When Ti6GeSi2 in P-62m is calculated with PBEsol, the computed bandgap is 0.0 eV.